Calculated properties

AlAs (F-43m), in shear on (110) along [001], other stresses relaxed; r²SCAN; G (small strain): 58 GPa
Ir2Si-terminated MnP-type IrSi(101) / 7.3 O atoms per nm² / Ir2Si-terminated MnP-type IrSi(101) junction, lower layer first, close-packed directions parallel, aligned electrodes; r2SCAN + Landauer transport (remark: this method missed its lab check on sharp joins of pure metals; an idealized interface; may not be converged; a lower structure may exist); Sharvin-corrected specific resistance: 12.0 fΩ m²; average probability of electron reflection: 74.7 %; ballistic Landauer conductance per unit area: 0.06209 ×10¹⁵ S/m²
GaSb (F-43m) with C on 3.12% of the Sb sites (5.5×10²⁰ cm⁻³), periodic array of neutral dopants, at the undoped r2SCAN+rVV10 lattice, no spin-orbit coupling; TASK on r2SCAN geometries (remark: the same calculation in HSE06 missed its lab check); hole optical effective mass: 0.317 mₑ; ħω_p: 1.55 eV
SiHCl3 adsorbed on Ru/Si-terminated CsCl-type RuSi(110) precovered with 3.1 PF3 per nm², 0.97 nm² cell; rev-vdW-DF2; d_max(Cl-Si) within the adsorbate: 2.05 angstrom; Si–H bond length in the adsorbate: 1.48 angstrom
reaction Al(CH3)2Cl* → Al(CH3)Cl* + CH3* on Al-terminated γ-TiAl(110) precovered with 3.7 CH3CH(CH3)O per nm², simulation cell of 1.37 nm² in the surface plane; r2SCAN+rVV10//rev-vdW-DF2 (remark: the same calculation in rev-vdW-DF2 missed its lab check on clean surfaces' barriers; an adsorbed state may be short-lived; the layer rearranges into a higher form than its reference, and a lower one may exist; the search may have missed a lower arrangement of the layer; no saddle, as the path falls straight to the products; the slab's lower magnetic state isn't used); barrier along the proposed path, relative to the adsorbed reactant: 0.03 eV
gas-phase ligand-exchange reaction GeH3Cl + SiH4 → GeH4 + SiH3Cl; ωB97X-D3(BJ); length of the new germanium–hydrogen bond in the first reaction product: 1.53 angstrom; Ge–H Mayer bond order in the first product (new bond): 0.96; net atomic charge of Ge in the first product by Hirshfeld partitioning: 0.24 e; new Si–Cl bond length in the second product: 2.05 angstrom; Mayer bond index for the Si-Cl bond formed in the second product: 1.13; q(Si) (Hirshfeld, second product): 0.34 e
F on O's site in amorphous In-Zn oxide (In:Zn = 1:3), at an O site originally bonded to Zn at 1.99 Å, Zn at 2.02 Å, In at 2.13 Å, In at 2.30 Å, Fermi level at the conduction band minimum, against ½F2 and ½O2; DD-PBE0 (remark: a learned potential made the glass; not checked against measurements; one site in one model; includes a lasting rearrangement of the glass); formation energy of the defect in the +1 charge state: -1.07 eV
HfF3 adsorbed on the Hf/N termination of HfN(100); rev-vdW-DF2; minimum adsorbate–surface Hf–N distance: 2.21 angstrom; shortest bond between an Hf atom of the adsorbate and an Hf atom of the surface: 3.25 angstrom; minimum adsorbate–surface F–Hf distance: 2.16 angstrom; d_max(Hf-F) within the adsorbate: 2.07 angstrom